Calculated properties

We ran DFT (PBEsol) on the (11-20) surface of Al<sub>3</sub>InSb<sub>4</sub> (R3m) (11.1 Å thick) and found that its VBM depth below vacuum is 4.79 eV.

We ran rigid-ion Morse (force field) on Fe2GeO5 (Cmcm) (remark: without LO-TO splitting) and found that its ω<sub>max</sub>(Γ) is 964 1/cm.

When a neutral vacant Ag site in Ag<sub>2</sub>Sr<sub>3</sub> (R-3) (simulation box of 30 atoms) is calculated with r2SCAN+SOC, the electronic DOS in a window of about ±0.4 eV centered on the Fermi energy is 0.744 states/eV per atom.

We ran r2SCAN meta-GGA on a Zn dopant on an Ag site in GaAg<sub>2</sub>SrGe (I4mm) (substitution level 1/10) and found that its unit-cell edge length a is 4.503 Å, its unit-cell parameter c is 10.57 Å, its average distance from the dopant site to its 4 nearest neighbors is 2.596 Å and its ΔV<sub>atom</sub>/V<sub>atom</sub> is -0.654 %.

When N substituting for C in UB2C (R-3m) (1 in 6) is calculated with HSE06 hybrid DFT (remark: doubtful: it includes the strain energy of another functional's geometry), the ΔE<sub>sub</sub> is -1.48 eV.

We ran r2SCAN+D3(BJ)-ATM on the (010) surface of La3Pt2Ge4 (C2/m) (4.3 Å film) and found that its electronic DOS in a window of about ±0.2 eV centered on the Fermi energy is 0.758 states/eV per atom.

We ran DFT (PBEsol) on Ga<sub>3</sub>InPSb<sub>3</sub> (P1) (remark: doubtful: it relaxed to a cell whose proportions differ from the given one's by over 8%) and found that its cell volume per atom is 27.7 Å3/atom.

We ran r2SCAN meta-GGA on a Sr dopant on a La site in AuLaS<sub>2</sub> (C2/m) (substitution level 1/9) and found that its unit-cell edge length a is 7.559 Å, its b-axis length is 4.614 Å, its unit-cell parameter c is 7.063 Å, its average distance from the dopant site to its 6 nearest neighbors is 3.003 Å and its ΔV<sub>atom</sub>/V<sub>atom</sub> is -0.164 %.

When a neutral Ag antisite on the Sc site in AgNiSc<sub>2</sub> (P4/mmm) (supercell size: 32 atoms, reference: pure elements) is calculated with HSE06 hybrid DFT (remark: doubtful: it includes the strain energy of another functional's geometry), the E<sub>f</sub> is 0.50 eV.

When Nb4Co4Si3Ge (P-43m) is calculated with r2SCAN meta-GGA, the transverse acoustic velocity v<sub>T</sub> in polycrystalline form is 4.021 km/s and the elastic Debye temperature θ<sub>D</sub> is 542.8 K.

We ran r2SCAN meta-GGA on an In dopant on a vanadium site in VMgO<sub>3</sub> (Cmcm) (substitution level 1/6) and found that its unit-cell edge length a is 5.272 Å, its b-axis length is 10.23 Å, its unit-cell parameter c is 5.246 Å, its average distance from the dopant atom to the nearest neighboring atom is 1.900 Å and its ΔV<sub>atom</sub>/V<sub>atom</sub> is 2.039 %.

We ran r2SCAN+SOC on the (100) surface of Ir<sub>2</sub>Hf<sub>2</sub>Ca (I4/mmm) (4.4 Å thick) and found that its electron work function is 3.29 eV.

When a slab model of the (110) surface of LaCaS<sub>2</sub> (~12 Å slab cut parallel to {100} of the cubic parent structure, with Mg occupying the outermost Ca sites) is calculated with MS0, the electron work function is 2.31 eV.

When a Fe dopant on a Cu site (site 1 of 3) in Cu<sub>3</sub>NiLa<sub>2</sub>Si<sub>4</sub> (P-4m2) (substitution level 1/9) is calculated with HISS, the electronic DOS in a window of about ±0.4 eV centered on the Fermi energy is 0.265 states/eV per atom, the spin polarization around the Fermi energy is -1.98 %, the cell spin magnetic moment is 2.531 μB and the highest spin moment of any atom is 2.658 μB.

When a Te dopant on a S site in PtSbS (P2<sub>1</sub>3) (substitution level 1/8) is calculated with optB88-vdW, the electronic DOS in a window of about ±0.4 eV centered on the Fermi energy is 0.415 states/eV per atom.

When Be2KBO3F2 (R32) is measured, a = 4.427, c = 18.744 Å. When Be<sub>2</sub>KBO<sub>3</sub>F<sub>2</sub> (R32) is calculated with r2SCAN meta-GGA, the unit-cell edge length a is 4.430 Å and the unit-cell parameter c is 18.42 Å.